r²SCAN predicts that MoGeSi [P4/nmm, No. 129] has a formation energy of -0.31 eV/atom. r2SCAN+rVV10 predicts that AuAlSe2 [R-3m, No. 166] has a formation energy of -0.60 eV/atom. r²SCAN gives SrCu2Si [R-3m] a formation energy of -0.32 eV/atom. r²SCAN gives BiCl3 (bismuth chloride) [R-3c, No. 167] a formation energy of -1.14 eV/atom. Experimentally, BiCl3 (phase not stated) has a formation enthalpy of -379.1 kJ/mol (298 K). r2SCAN+rVV10 predicts that SnHPO3 [Cc] has a formation energy of -1.67 eV/atom. r²SCAN predicts that Na2LuScO4 [R-3m, No. 166] has a formation energy of -3.07 eV/atom. r²SCAN gives Li2HfTeO6 [R3, No. 146] a formation energy of -2.33 eV/atom. r²SCAN gives ScNbC2 [R-3m, No. 166] a formation energy of -0.75 eV/atom. r2SCAN+D4 predicts that LiCuZrI6 [P3, No. 143] has a formation energy of -0.93 eV/atom. r2SCAN+rVV10 predicts that Ag2ZnBr3Cl [Pmn2_1, No. 31] has a formation energy of -0.73 eV/atom. r2SCAN+rVV10 predicts that SnGeBrF3 [P2_1, No. 4] has a formation energy of -1.93 eV/atom. r²SCAN gives LuMgIn2 [I4/mmm, No. 139] a formation energy of -0.33 eV/atom. r2SCAN+rVV10 gives LaI3 (lanthanum iodide) [Cmcm, No. 63] a formation energy of -1.77 eV/atom. When it is measured, the formation enthalpy is -700.8 kJ/mol (298 K). r2SCAN+rVV10 gives CsBaBi [P4/nmm, No. 129] a formation energy of -0.89 eV/atom. r²SCAN gives TlInBi [Imm2] a formation energy of 0.03 eV/atom. r²SCAN predicts that Zr5As3P [P6_3/mcm, No. 193] has a formation energy of -1.20 eV/atom. r2SCAN+rVV10 gives BaBeSb2 [P4/nmm, No. 129] a formation energy of -0.62 eV/atom. r²SCAN predicts that LaRuSiH [P4/nmm, No. 129] has a formation energy of -0.86 eV/atom. r2SCAN+rVV10 gives Ba2ScPaO6 [R-3, No. 148] a formation energy of -3.71 eV/atom. r²SCAN predicts that CuSi2P2 [I41/amd] has a formation energy of -0.15 eV/atom. r²SCAN predicts that Ba2P2TeO9 [P-1, No. 2] has a formation energy of -2.61 eV/atom. r2SCAN+rVV10 gives Pt2Ag3 [P6_3/mmc, No. 194] a formation energy of -0.01 eV/atom. r2SCAN+rVV10 predicts that SrIrAs [P2_13, No. 198] has a formation energy of -0.88 eV/atom. r²SCAN predicts that BaAgGe [P-6m2, No. 187] has a formation energy of -0.44 eV/atom.